Computed values

1. Hf3PtS3Se5 (space group P3m1): r2SCAN+rVV10 volume 23.2 Å³/atom